Calculated properties

| Formula | Functional | Minimum bond length from adsorbed-species scandium to surface aluminum [Å] | Shortest bond from adsorbate Sc to surface Sc [Å] | Minimum bond length from adsorbed-species bromine to surface scandium [Å] | Minimum bond length from adsorbed-species carbon to surface scandium [Å] | Minimum bond length from adsorbed-species hydrogen to surface scandium [Å] | Minimum bond length from adsorbed-species carbon to surface aluminum [Å] |
|---|---|---|---|---|---|---|---|
| Sc(C2H4)Br2 adsorbed on the Al/Sc-terminated Al3Sc(111) surface | rev-vdW-DF2 | 2.79 | 3.49 | 2.79 | 2.29 | 2.28 | 2.17 |